Calculated properties

formula, system, functional, remark, frequency of resonant phonon scattering [THz]
zinc blende silicon carbide, "La substitutional on Si, charge state -1", HSE06 (partly with r²SCAN force constants) + T-matrix, "not checked against measurements; the defect's scattering is probably a little low; a weak resonance can come from the cell's size; from a small supercell, whose images affect the defect strongly", 3.2